DFT results

bare Ru(0001) versus α-cristobalite SiO2(101) with 4.9 Si-H per nm², initial uptake of tricarbonyl(trimethylenemethane)ruthenium after the inhibitor aniline (100 Pa; a layer with a one-molecule gap in each cell wherever it stays), P_prec = 10 Pa
functional: transition-state theory on optB88-vdW//r2SCAN+rVV10 (no better than guessing on published processes)
remark: r2SCAN+rVV10 missed its lab check on sticking probabilities; first steps on ideal surfaces, not a film's selectivity; this approach missed its lab check on selectivity; uptake on H-terminated cristobalite may be too high; uptake on Ru(0001) may be too high
log10 of the uptake rate on Ru(0001) over that on H-terminated cristobalite (150 °C): 18.9
log10 of the uptake rate on Ru(0001) over that on H-terminated cristobalite (250 °C): 15.9
log10 of the uptake rate on Ru(0001) over that on H-terminated cristobalite (350 °C): 13.8